Simulation summary

r2SCAN meta-GGA run on Hf3Ru4Zn (No. 123) finished: average atomic basin volume of hafnium from Bader analysis = 12.6 Å³, average atomic basin volume of ruthenium from Bader analysis = 19.5 Å³, average atomic basin volume of zinc from Bader analysis = 11.8 Å³
r²SCAN+rVV10 run on C12H9Cl3N2Sn (No. 2) finished: V/N = 12.6 Å^3/atom
r2SCAN meta-GGA run on La3Au4Ga4 (No. 71) finished: interband contribution to ε2 at 0.5 eV = 66, interband contribution to ε2 at 0.75 eV = 44, interband contribution to ε2 at 1 eV = 36, interband contribution to ε2 at 1.25 eV = 25, interband contribution to ε2 at 1.5 eV = 19, interband contribution to ε2 at 2 eV = 13
r2SCAN meta-GGA run on LaRh3As (No. 107) finished: La 5d PDOS at EF (states/eV/La atom) = 0.20, La 4f PDOS at EF (states/eV/La atom) = 0.066, Rh 4d PDOS at EF (states/eV/Rh atom) = 0.61, As 4s PDOS at EF (states/eV/As atom) = 0.039, As 4p PDOS at EF (states/eV/As atom) = 0.25
r²SCAN+U run on CsFePO4·6H2O (No. 44) finished: formation energy = -1.45 eV per atom
r2SCAN meta-GGA run on Rb3Pr2SmO6 (No. 12) finished: effective mass mn* for electrons 3° away from [10−1] = 0.63 m0, electron mass transverse to that direction = 0.62 m0
r2SCAN meta-GGA run on ScNiRuAl (No. 47) finished: absolute value of eQV_zz/h at the nickel nucleus = 7.53 MHz, highest Ni NQR frequency = 4.01 MHz, EFG tensor eigenvalue Vzz for Ru = 8.69 ×10²¹ V/m², EFG asymmetry (Ru) = 0.22, absolute value of eQV_zz/h at the ruthenium nucleus = 96.7 MHz, highest Ru NQR frequency = 28.7 MHz
r2SCAN meta-GGA run on Ti5TaOs4 (No. 123) finished: EFG tensor eigenvalue Vzz for Ta = 6.47 ×10²¹ V/m², EFG asymmetry (Ta) = 0.00, absolute value of eQV_zz/h at the tantalum nucleus = 496 MHz, highest Ta NQR frequency = 106 MHz
r2SCAN meta-GGA run on Y6Pd13Al4 (Im-3m) finished: V/N = 18.5 Å^3/atom
r²SCAN+rVV10 run on Rb2Na2SI2 (No. 139) finished: shortest Na–S distance = 2.63 Å, shortest Rb–S distance = 3.16 Å, shortest Rb–I distance = 3.70 Å
r2SCAN meta-GGA run on ScPd3Sn (No. 63) finished: real part of the dielectric function at 633 nm = 1.7, imaginary part of the dielectric function at 633 nm = 14
r2SCAN meta-GGA run on NbCrPt2 (No. 123) finished: ρλ product along the least favorable axis = 10.8 ×10⁻¹⁶ Ω m², degree of transport spin polarisation = -34 %